Hf adatom on Au(111)
functional: r2SCAN+rVV10
remark: the adatom is metastable, as it's lower once it enters or rearranges the surface
energy change on exchange with a surface atom: -2.527 eV

Ir adatom on Ni(100)
functional: RPBE
energy change on exchange with a surface atom: -0.554 eV